Simulation summary

Rh_n (n = 4) on an α-cristobalite SiO2(101) slab carrying 4.9 surface NH2 groups/nm², lowest-energy isomer identified, without surface reaction / PBEsol (remark: the same calculation in r2SCAN+rVV10 missed its lab check; may include a change of the surface itself; rests on an intact structure that is metastable against reacting with the surface; the surface is metastable, as it has a lower form; the flat form isn't level) / per-atom dissociation energy of the supported cluster into isolated adatoms: 0.83 eV / adatom detachment energy (one atom, final state an isolated adatom): 1.69 eV / energy per atom relative to the bulk metal: 2.86 eV / per-atom atomisation energy of the adsorbed cluster into gas-phase atoms, leaving the clean slab: 3.82 eV / splitting energy into 2-atom + 2-atom adsorbed clusters: -0.12 eV
4-atom Co cluster on the bare, p(2×2)-reconstructed Si(100) surface with buckled dimers, lowest-energy isomer identified, without surface reaction / r2SCAN+rVV10 (remark: this method missed its lab check; an atom lies within the surface; the intact adatom is only metastable; rests on an intact structure that is metastable against reacting with the surface; its magnetic state differs between methods; the flat form isn't level) / per-atom dissociation energy of the supported cluster into isolated adatoms: 0.49 eV / adatom detachment energy (one atom, final state an isolated adatom): 1.59 eV
TiC(100)-supported Sn_6 cluster (bare support), lowest-energy isomer identified, without surface reaction / r2SCAN+rVV10 (remark: this method missed its lab check; a larger cell may hold a lower, longer shape) / per-atom dissociation energy of the supported cluster into isolated adatoms: 0.96 eV / adatom detachment energy (one atom, final state an isolated adatom): 0.89 eV / per-atom atomisation energy of the adsorbed cluster into gas-phase atoms, leaving the clean slab: 3.82 eV / splitting energy into 4-atom + 2-atom adsorbed clusters: 0.38 eV / splitting energy into 3-atom + 3-atom adsorbed clusters: 0.62 eV
RuAl(110)-supported Ag_3 cluster (bare support), lowest-energy isomer identified, without surface reaction / RPBE (remark: the same calculation in r2SCAN+rVV10 missed its lab check) / per-atom dissociation energy of the supported cluster into isolated adatoms: 0.08 eV / adatom detachment energy (one atom, final state an isolated adatom): 0.08 eV / energy per atom relative to the bulk metal: -0.06 eV / per-atom atomisation energy of the adsorbed cluster into gas-phase atoms, leaving the clean slab: 2.08 eV
a 5-atom Mg cluster on bare C54-TiSi2(001), lowest form found, unreacted with the surface / r2SCAN+rVV10 (remark: this method missed its lab check; rests on an intact structure that is metastable against reacting with the surface; the thin slab distorts; the surface is metastable, as it has a lower form) / per-atom dissociation energy of the supported cluster into isolated adatoms: 0.47 eV / adatom detachment energy (one atom, final state an isolated adatom): 0.59 eV / energy per atom relative to the bulk metal: 0.10 eV / per-atom atomisation energy of the adsorbed cluster into gas-phase atoms, leaving the clean slab: 1.71 eV / splitting energy into 3-atom + 2-atom adsorbed clusters: 0.74 eV
4-atom Co nanocluster on a bare rutile TiO2(110) support, lowest-energy isomer identified, without surface reaction / PBEsol (remark: the same calculation in r2SCAN+rVV10 missed its lab check; an atom lies within the surface; includes the cost of raising sunken adatoms to the surface; depends on the slab's thickness) / per-atom dissociation energy of the supported cluster into isolated adatoms: -0.19 eV
supported Ir_6 cluster on hydroxylated α-Al2O3(0001) at a bridging-OH density of 15.3 nm⁻², lowest-energy isomer identified, without surface reaction / PBEsol (remark: the same calculation in r2SCAN+rVV10 missed its lab check; the intact adatom is only metastable) / per-atom dissociation energy of the supported cluster into isolated adatoms: 3.48 eV / adatom detachment energy (one atom, final state an isolated adatom): 5.14 eV
a 4-atom Mn cluster on a free monolayer of MoS2, with one top S in 16 missing, lowest form found, unreacted with the surface / HSE06+D3(BJ)//r2SCAN+rVV10 (remark: the same calculation in r2SCAN+rVV10 missed its lab check; each separated part has a vacancy of its own; its magnetic state differs between methods; the flat form isn't level) / per-atom dissociation energy of the supported cluster into isolated adatoms: -1.42 eV / splitting energy into 2-atom + 2-atom adsorbed clusters: -1.87 eV
a 4-atom Fe cluster on monolayer MoTe2, lowest form found, unreacted with the surface / PBEsol (remark: the same calculation in r2SCAN+rVV10 missed its lab check; an atom lies within the surface; includes the cost of raising sunken adatoms to the surface; rests on an intact structure that is metastable against reacting with the surface; a cluster changed between flat and heaped in this method; the flat form isn't level) / per-atom dissociation energy of the supported cluster into isolated adatoms: -0.99 eV / adatom detachment energy (one atom, final state an isolated adatom): -1.58 eV
a 6-atom In cluster on Ag(111), lowest form found, unreacted with the surface / r2SCAN+rVV10 (remark: this method missed its lab check; a larger cell may hold a lower, longer shape) / per-atom dissociation energy of the supported cluster into isolated adatoms: 0.37 eV / adatom detachment energy (one atom, final state an isolated adatom): 0.58 eV / per-atom atomisation energy of the adsorbed cluster into gas-phase atoms, leaving the clean slab: 2.78 eV / splitting energy into 4-atom + 2-atom adsorbed clusters: 0.91 eV / splitting energy into 3-atom + 3-atom adsorbed clusters: 0.96 eV
GaN(10-10)-supported Ta_3 cluster (bare support), lowest-energy isomer identified, without surface reaction / PBEsol (remark: the same calculation in r2SCAN+rVV10 missed its lab check; the intact adatom is only metastable; rests on an intact structure that is metastable against reacting with the surface; the flat form isn't level) / per-atom dissociation energy of the supported cluster into isolated adatoms: 0.17 eV / adatom detachment energy (one atom, final state an isolated adatom): 0.95 eV
a 5-atom In cluster on Rh(111), lowest form found, unreacted with the surface / RPBE (remark: the same calculation in r2SCAN+rVV10 missed its lab check; the program warned about an electronic state) / per-atom dissociation energy of the supported cluster into isolated adatoms: 0.02 eV / adatom detachment energy (one atom, final state an isolated adatom): 0.03 eV / per-atom atomisation energy of the adsorbed cluster into gas-phase atoms, leaving the clean slab: 2.89 eV / splitting energy into 3-atom + 2-atom adsorbed clusters: 0.06 eV
Ag_4 on OH-covered monoclinic HfO2(-111) (terminal OH: 2.3 nm⁻², bridging OH: 2.3 nm⁻²), lowest-energy isomer identified, without surface reaction / PBEsol (remark: the same calculation in r2SCAN+rVV10 missed its lab check) / per-atom dissociation energy of the supported cluster into isolated adatoms: 1.18 eV / adatom detachment energy (one atom, final state an isolated adatom): 1.84 eV / energy per atom relative to the bulk metal: 1.26 eV / per-atom atomisation energy of the adsorbed cluster into gas-phase atoms, leaving the clean slab: 1.83 eV / splitting energy into 2-atom + 2-atom adsorbed clusters: 0.69 eV
a 3-atom Ag cluster on monolayer MoSe2, lowest form found, unreacted with the surface / PBEsol (remark: the same calculation in r2SCAN+rVV10 missed its lab check; the program warned about an electronic state) / per-atom dissociation energy of the supported cluster into isolated adatoms: 0.72 eV / adatom detachment energy (one atom, final state an isolated adatom): 1.06 eV / energy per atom relative to the bulk metal: 1.55 eV / per-atom atomisation energy of the adsorbed cluster into gas-phase atoms, leaving the clean slab: 1.53 eV
a 6-atom Mg cluster on bare β-Si3N4(0001), lowest form found, unreacted with the surface / rev-vdW-DF2 (remark: the same calculation in r2SCAN+rVV10 missed its lab check; the intact adatom is only metastable; the surface is metastable, as it has a lower form; the flat form isn't level) / per-atom dissociation energy of the supported cluster into isolated adatoms: -0.16 eV
GaAs(110)-supported Fe_6 cluster (bare support), lowest-energy isomer identified, without surface reaction / PBEsol (remark: the same calculation in r2SCAN+rVV10 missed its lab check; a larger cell may hold a lower, longer shape; rests on an intact structure that is metastable against reacting with the surface; a cluster reacted with the surface in this method; the flat form may be barely stable, or a saddle; its magnetic state differs between methods; the flat form isn't level) / per-atom dissociation energy of the supported cluster into isolated adatoms: 0.61 eV / adatom detachment energy (one atom, final state an isolated adatom): 0.89 eV / energy per atom relative to the bulk metal: 1.54 eV / per-atom atomisation energy of the adsorbed cluster into gas-phase atoms, leaving the clean slab: 4.12 eV / splitting energy into 3-atom + 3-atom adsorbed clusters: -1.21 eV
6-atom Sn nanocluster on Mo(110) with O occupying threefold hollows in a (2×1) superstructure at 50% of a monolayer, lowest-energy isomer identified, without surface reaction / PBEsol (remark: the same calculation in r2SCAN+rVV10 missed its lab check; a larger cell may hold a lower, longer shape; rests on an intact structure that is metastable against reacting with the surface) / per-atom dissociation energy of the supported cluster into isolated adatoms: -0.01 eV / adatom detachment energy (one atom, final state an isolated adatom): 0.02 eV / splitting energy into 4-atom + 2-atom adsorbed clusters: 0.27 eV / splitting energy into 3-atom + 3-atom adsorbed clusters: -0.07 eV
a 5-atom Mn cluster on bare θ-TaN(0001), ending in Ta, lowest form found, unreacted with the surface / RPBE (remark: the same calculation in r2SCAN+rVV10 missed its lab check; a larger cell may hold a lower, longer shape) / per-atom dissociation energy of the supported cluster into isolated adatoms: 0.14 eV / adatom detachment energy (one atom, final state an isolated adatom): 0.16 eV / per-atom atomisation energy of the adsorbed cluster into gas-phase atoms, leaving the clean slab: 3.16 eV / splitting energy into 3-atom + 2-atom adsorbed clusters: 0.38 eV
5-atom Sb nanocluster on bare Si-Co-Si-terminated CoSi2(111), lowest-energy isomer identified, without surface reaction / r2SCAN+rVV10 (remark: this method missed its lab check) / per-atom dissociation energy of the supported cluster into isolated adatoms: -0.40 eV / adatom detachment energy (one atom, final state an isolated adatom): -0.99 eV / per-atom atomisation energy of the adsorbed cluster into gas-phase atoms, leaving the clean slab: 3.61 eV / splitting energy into 3-atom + 2-atom adsorbed clusters: -0.95 eV
Au6 adsorbed on single-layer 1T-PtSe2, lowest-energy isomer identified, without surface reaction / PBEsol (remark: the same calculation in r2SCAN+rVV10 missed its lab check) / per-atom dissociation energy of the supported cluster into isolated adatoms: 0.95 eV / adatom detachment energy (one atom, final state an isolated adatom): 1.50 eV / energy per atom relative to the bulk metal: 1.09 eV / per-atom atomisation energy of the adsorbed cluster into gas-phase atoms, leaving the clean slab: 2.64 eV / splitting energy into 4-atom + 2-atom adsorbed clusters: 1.98 eV / splitting energy into 3-atom + 3-atom adsorbed clusters: 1.83 eV
a 6-atom Mn cluster on bare RuO2(110), lowest form found, unreacted with the surface / RPBE (remark: the same calculation in r2SCAN+rVV10 missed its lab check; a larger cell may hold a lower, longer shape; rests on an intact structure that is metastable against reacting with the surface; the slab's magnetism may be an artefact) / per-atom dissociation energy of the supported cluster into isolated adatoms: -0.07 eV / per-atom atomisation energy of the adsorbed cluster into gas-phase atoms, leaving the clean slab: 3.09 eV / splitting energy into 4-atom + 2-atom adsorbed clusters: 0.40 eV / splitting energy into 3-atom + 3-atom adsorbed clusters: 0.31 eV
Ru_5/NH-TiN(111) (full NH layer on the next N sites), lowest-energy isomer identified, without surface reaction / PBEsol (remark: the same calculation in r2SCAN+rVV10 missed its lab check; the intact adatom is only metastable; a much lower form may have been missed; rests on an intact structure that is metastable against reacting with the surface; an idealized termination) / per-atom dissociation energy of the supported cluster into isolated adatoms: 0.36 eV / adatom detachment energy (one atom, final state an isolated adatom): 0.63 eV
In5 adsorbed on single-layer 1T-SnS2, lowest-energy isomer identified, without surface reaction / PBEsol (remark: the same calculation in r2SCAN+rVV10 missed its lab check) / per-atom dissociation energy of the supported cluster into isolated adatoms: -0.19 eV / adatom detachment energy (one atom, final state an isolated adatom): -0.28 eV / per-atom atomisation energy of the adsorbed cluster into gas-phase atoms, leaving the clean slab: 2.38 eV / splitting energy into 3-atom + 2-atom adsorbed clusters: -0.33 eV
cluster of 2 Ti atoms on pristine, unpassivated wurtzite ZnO(10-10), minimum-energy geometry found, adsorbate–surface reaction allowed / rev-vdW-DF2 (remark: the same calculation in r2SCAN+rVV10 missed its lab check; may include a change of the surface itself; an atom lies within the surface; it reacts with the surface, and a lower structure may well be missing) / per-atom dissociation energy of the supported cluster into isolated adatoms: -0.06 eV / energy per atom relative to the bulk metal: -2.89 eV